According to r²SCAN, O_i near the a-ZrO₂/a-Al₂O₃ interface (3.2 Å from interface 2 in a-ZrO₂, bonded to 2 O for q = +2 and to 3 Zr for q = -2, EF at the VBM of a-ZrO₂, relative to O₂ molecules) (remark: one site in one model; not checked against measurements) has an E_f (q = +1) of 0.18 eV, an E_f (q = 0) of 0.68 eV and an E_f (q = -2) of 2.74 eV.
At the HSE level, Ti on Hf's site next to a vacancy of O in monoclinic HfO2 (P21/c) (on the O site with 3 Hf neighbours at a mean 2.08 Å, net spin 1 μB at charge +1 and 2 μB at charge 0) (remark: a real capture probably passes through an excited state; such barriers missed their lab check, and real ones can be far lower) shows a classical barrier for electron capture at charge state +1 (configuration-coordinate diagram) of 0.07 eV and a nonradiative electron capture barrier in the Marcus approximation, charge state +1 before capture of 0.06 eV.
According to r2SCAN+rVV10, a short-circuited IrAl(110)/wurtzite ZnO(0001)/IrAl(110) capacitor (tFE = 8 cation layers, IrAl (CsCl type) strained to match the FE, single domain, abrupt metal/FE interfaces) (remark: not checked against measurements; the electrode is strained by up to 6.5%; an electrode reconstructed; a band edge is near the Fermi level in r2SCAN+rVV10, so carriers may spill into the film) has a P⊥(mid-film)/P⊥(bulk) of 101 %.
At the r2SCAN on HSE06 geometries level, Au on Sn's site in rutile SnO2 (P42/mnm) (charge -1, spin 1, about D2h symmetry, nucleus: O with 2 Sn at 2.02 Å and 1 Au at 2.16 Å, 2.16 Å from the atom with the most spin, mean of 4 alike) (remark: the ground state is unsure) shows a CQ(¹⁷O) of 7.35 MHz and a Voronoi spin population of the atom of 0.155 electrons.
At the rev-vdW-DF2 level, Ru(CH3)Cp(CO)2 adsorbed on Ru(0001) precovered with 7.5 NH per nm² (1.59 nm² cell) (remark: this method missed its lab check on clean surfaces; it may split as it lands; the layer has a lower arrangement that the search missed) shows a shift in adsorption energy vs. the clean surface (positive if weaker) of 0.65 eV.
According to ωB97M-V/C-PCM//B3LYP-D4, the aqueous cleavage of the Si-O bond of Si(OH)3-OH by HF2⁻ with NH4⁺ (3 further explicit waters, etchant at 1 mol/L, its parts already together, associative path) (remark: this method missed its lab check) has a ΔG of the first intermediate (adduct) vs. separated reactants at 25 °C of 29.7 kJ mol⁻¹.
According to HSE, the lithium-fluorine pair (Li_{Zn}–Fᵢ) in monoclinic InGaZnO₄ (P2/m, no. 10) (cation-ordered cell, M = 2 μB at charge 0, M = 1 μB at charge -1) (remark: the same atoms are lower as another defect; such values missed their lab check) has an effective phonon frequency ħΩ for charge state 0 in the 0/-1 configuration coordinate diagram of 25 meV, a structural relaxation energy of the q = -1 state from the atomic positions of the q = 0 state of 1.38 eV, a Huang–Rhys factor S for relaxation in charge state -1 from the geometry of charge state 0 of 42 and an effective phonon frequency ħΩ for charge state -1 in the 0/-1 configuration coordinate diagram of 30 meV.
At the LDA on rescaled PBEsol geometries level, the surface step with line direction [001] on the (110) plane of WSi₂ (C11b structure, no reconstruction, single-height steps on vicinal (320) with 11.3 Å wide terraces) (remark: the same calculation in r2SCAN+rVV10 missed its lab check) shows a step formation energy E_step per unit cell along the step of 1141 meV and a step formation energy β per unit length of 146.4 meV/Å.